{"compound": "Br4 Cs2 Mn1", "space_group": "I4/mmm", "method": "LDA+U", "remark": "not the ground state", "largest local spin magnetic moment μ_spin [Bohr magnetons]": 4.591}
{"compound": "H6 Mg1 Pb1 Sr1", "space_group": "P3m1", "method": "DFT-HSE06", "ρ_calc [g/cm3]": 4.833, "nearest-neighbor distance averaged over all atoms [Å]": 2.048, "unit cell dimension a [Å]": 5.560, "c-axis length [Å]": 4.173, "average distance from the Pb site to its 12 nearest neighbors [Å]": 2.749}